Calculated properties

amorphous InGaZnO4, Zn atom (neighbours O at 1.91, 1.93, 1.96 and 2.03 Å; nearest metal Ga at 2.92 Å), defect-free, quenched sample 3; r²SCAN ΔSCF (remark: not checked against measurements; a learned potential made the glass); XPS chemical shift ΔE_b of the Zn 2p level relative to its mean in the defect-free film: -0.41 eV